## Sb2Sr2CdFe2O8 (I4/mmm)
optB88-vdW results
net magnetic moment: 0.36 μB per atom

## La3FeAl2O9 (P4/mmm), at p = 4 GPa
PBEsol results
remark: doubtful: the k-mesh, or the interpolation on it, may be too coarse
net magnetic moment: 0.16 μB per atom

## Sb2TiAlO6 (Pmm2)
HSEsol results
net magnetic moment: 0.09 μB per atom

## normal spinel CoGa2O4
r2SCAN results
remark: not the ground state
net magnetic moment: 0.43 μB per atom